{"formula": "(101) surface of α-cristobalite SiO2 with 4.9 Q³ silanols per nm²", "case": "reaction O-H* + In(NMe2)3 → O-In(NMe2)2* + HNMe2 (first ligand exchange), 1.63 nm² cell", "xc": "r²SCAN+rVV10", "remark": "other bonds change too", "ΔZPVE from isolated reactants to isolated products [eV]": 0.04}
{"formula": "otherwise H-covered Si(110)", "case": "reaction GeCl3* + H* → GeCl2* + HCl(g) (elimination from an adsorbed fragment; the group's Cl leaves with the other site's H, and its Ge atom bonds to that site) at two bonded surface atoms (Ge-GeCl3 and Ge-H), 1.25 nm² cell", "xc": "r²SCAN+rVV10", "zero-point correction to the reaction energy to the separated products [eV]": -0.06}
{"formula": "otherwise clean Ge(001)-2×1", "case": "reaction SiCl3* → SiCl2* + Cl* (decomposition of an adsorbed fragment; the group's Cl moves to a surface Ge atom that is two bonds from its site, and its Si atom bonds to a surface Ge atom that is two bonds from its site) at the two atoms of one dimer (Ge-SiCl3 and Ge-Cl), 2.56 nm² cell", "xc": "r²SCAN+rVV10", "remark": "a state with two lone dangling bonds may have a lower, spin-polarized form", "zero-point energy correction to the reaction energy [eV]": 0.00}
{"formula": "amorphous InGaZnO4", "case": "reaction Zn-O + HCl → Zn-Cl + H-O of one molecule with one Zn-O bond, at one 2.01 Å bond picked as typical, with the attacked Zn bonded to 4 O, and the leaving O to 2 Zn and 2 In at angles of 107°, 118° and 127° to the bond", "xc": "r²SCAN+rVV10", "remark": "a learned potential made the glass; other bonds change too; the molecule falls apart with no barrier; includes a lasting rearrangement of the glass", "zero-point energy correction to the reaction energy (relative to the free gas and the empty glass) [eV]": 0.18}
{"formula": "(2×1)-reconstructed Si(100) surface with each dimer atom capped by a single Cl", "case": "etch step (*Si)2(*SiCl)SiCl + Cl(g) → Si-Cl-Si, with the radical bridging the two atoms whose bond has parted (Cl• breaking the Si-Si dimer bond; doped with As; As in place of a subsurface Si, two bonds from the site), 1.18 nm² cell", "xc": "r²SCAN+rVV10", "remark": "a state is metallic, and so sensitive to the k-mesh; for very heavy doping, and the dopant's effect is uncertain by about 0.1 eV; without the halogen atom's spin-orbit coupling", "ZPE correction to the reaction energy (separated reactants → product) [eV]": 0.04}
{"formula": "hydroxylated HfO2 (monoclinic) (-111), 2.3 terminal + 2.3 bridging OH/nm^2", "case": "reaction O-H* + Ni(iPr-amd)2 → O-Ni(iPr-amd)* + HiPr-amd (first ligand exchange; iPr-amd = N,N'-diisopropylacetamidinato), 1.31 nm² cell", "xc": "r²SCAN+rVV10", "difference in zero-point energy between the separated products and the separated reactants (products minus reactants) [eV]": 0.06}
{"formula": "amorphous-phase CaMgSi2O6", "case": "reaction Si-O + HF → Si-F + H-O of one molecule with one Si-O bond, at one 1.62 Å bond picked for a low transition state, with the attacked Si bonded to 4 O, and the leaving O to 1 Si and 2 Mg at angles of 110° and 120° to the bond", "xc": "r²SCAN+rVV10", "remark": "a learned potential made the glass; other bonds change too; the attacked bond doesn't fully break", "zero-point energy correction to the reaction energy (relative to the free gas and the empty glass) [eV]": 0.12}
{"formula": "β-Si3N4(0001) with 6.0 NH2 and 6.0 NH per nm²", "case": "reaction N-SiH2I* + NH2 → N-SiH2(NH2)* + I (ligand's substitution by a radical; following N-H* + SiH2I2 → N-SiH2I* + HI; the grafted Si is bonded to one NH of the surface), 1.50 nm² cell", "xc": "r²SCAN+rVV10", "remark": "the products apart lie too high, without the free I atom's spin-orbit coupling", "ΔZPVE from isolated reactants to isolated products [eV]": 0.18}
{"formula": "otherwise hydrogen-terminated Ge(001) 2x1 surface", "case": "reaction SbH3(g) → SbH2* + H* (dissociative adsorption; SbH2 goes to the Sn atom and H to the Ge atom) at the two atoms of one dimer (bare Ge and bare Sn), 2.56 nm² cell", "xc": "r²SCAN+rVV10", "remark": "one fragment hasn't reached its own site; other bonds change too", "zero-point energy correction to the reaction energy from the separated reactants to the product [eV]": 0.07}
{"formula": "(01-12) surface of InF3", "case": "ligand transfer F* + SiCl4 → Cl* + SiFCl3, which hands Cl to a top In atom (originally bonded to 6 F; already with 1 Cl in place of as many F), 1.17 nm² cell", "xc": "r²SCAN+rVV10", "remark": "other bonds change too; the product has a lower form", "reaction ZPE change, ΔZPE_rxn (separated products minus separated reactants) [eV]": 0.01}
{"formula": "clean Cu2O(111)", "case": "etch step HCl(g) → Cl (on 1 Cu) + H (on 1 O), with the surface's Cu-Cu formed, and Cu-Cu parted (HCl splitting its H-Cl bond, starting over Cu and O), 1.24 nm² cell", "xc": "r²SCAN+rVV10", "remark": "the surface is metastable, as it has a lower form", "ZPE correction to the reaction energy (separated reactants → product) [eV]": 0.14}